With DFT-r2SCAN, we obtain for Ta2NbGe2 [P4/mbm, #127] an energy of formation of -0.36 eV per atom.
With DFT-PBEsol, we obtain for Mg8SeTe7 [Fmm2] an energy of formation of -0.87 eV per atom.
With DFT (LDA), we obtain for Ir2GeB2 [I4/mmm, #139] (remark: doubtful: it includes the strain energy of another functional's geometry) an energy of formation of -0.14 eV per atom.
With SevenNet-l3i5 (machine-learned potential), we obtain for Y4PtTe3 [Cmmm, #65] an energy of formation of -1.34 eV per atom.
With SevenNet-0 (machine-learned potential), we obtain for CdSn3S3Se [R3m, #160] an energy of formation of -0.44 eV per atom.
With rSCAN, we obtain for RbMgP [P4/nmm, #129] an energy of formation of -0.77 eV per atom.
Calculations on LaPtNiIn2 [P4/nmm, #129] with DFT-PBEsol yield an energy of formation of -0.55 eV per atom.
With DFT-HSE06, we obtain for YCoAlGa [Cmc21] an energy of formation of -0.43 eV per atom.
With DFT-HSE06, we obtain for LiAg2SbCl6 [R3, #146] (remark: doubtful: it includes the strain energy of another functional's geometry) an energy of formation of -0.94 eV per atom.
Calculations on Mn2CoSi [F-43m, #216] with DFT-PBEsol yield an energy of formation of -0.43 eV per atom.
Calculations on TaWMo2C4 [P3m1] with DFT (LDA) yield an energy of formation of -0.26 eV per atom.
Calculations on V3Ir2 [P4/mmm, #123] with PET-OMAD-S (machine-learned potential) yield an energy of formation of -0.40 eV per atom.
With GAM, we obtain for Ge7Se6Te [C2/m, #12] an energy of formation of -0.06 eV per atom.
Calculations on Ru5Pt2Ni [R-3m, #166] with MACE-MPA-0 (machine-learned potential) yield an energy of formation of 0.40 eV per atom.
With r2SCAN+rVV10, we obtain for Sn3Ge5Se8 [Cm] (Cm order with 75% unlike pairs) an energy of formation of -0.30 eV per atom.
Calculations on SnSi2 [Pm, #6] with DFT (LDA) (remark: doubtful: it includes the strain energy of another functional's geometry) yield an energy of formation of 0.12 eV per atom.
With DFT-PBEsol, we obtain for MgNi5 [P-62m] an energy of formation of -0.02 eV per atom.
With PET-MAD-S 1.6 (machine-learned potential), we obtain for Ti3Mo [Imma, #74] (remark: doubtful: it relaxed to a cell whose proportions differ from the given one's by over 8%) an energy of formation of 0.00 eV per atom.
With DFT-r2SCAN, we obtain for Lu3In5 [Cmmm, #65] an energy of formation of -0.47 eV per atom.
With DFT-HSE06, we obtain for Zr2BiAs [R-3m, #166] an energy of formation of -0.88 eV per atom.
With DFT-PBEsol, we obtain for Cu5RhPt2 [P3m1, #156] an energy of formation of 0.01 eV per atom.
With LAK, we obtain for wolframite-type gallium tantalate an energy of formation of -2.82 eV per atom.
Calculations on Hf2Ti2Hg2AlGa [Pmm2] with DFT-PBEsol yield an energy of formation of -0.30 eV per atom.
Calculations on InSnCrF6 [P3, #143] with r2SCAN+rVV10 (remark: doubtful) yield an energy of formation of -2.58 eV per atom.
Calculations on Ba5Mg [P4/mmm, #123] with DFT-HSE06 yield an energy of formation of -0.01 eV per atom.
With DFT-HSE06, we obtain for Hg3ZnSTe3 [R3m] (remark: doubtful: it includes the strain energy of another functional's geometry) an energy of formation of -0.31 eV per atom.
With r2SCAN+rVV10, we obtain for Sc2PdSi2 [C2/m, #12] (remark: doubtful: it includes the strain energy of another functional's geometry) an energy of formation of -0.97 eV per atom.
With DFT-PBEsol, we obtain for YPd2Sn2 [P4/nmm, #129] an energy of formation of -0.75 eV per atom.
With MACE-MPA-0 (machine-learned potential), we obtain for Ti3CoNi2Si3 [P3m1] an energy of formation of -0.32 eV per atom.
Calculations on InLaAu2Zn2 [C2/m, #12] with DFT (LDA) yield an energy of formation of -0.48 eV per atom.
Calculations on Hf3Pt5 [Pbam, #55] with BLYP yield an energy of formation of -1.12 eV per atom.
With DFT-r2SCAN, we obtain for HfTiN [P4/nmm] an energy of formation of -1.34 eV per atom.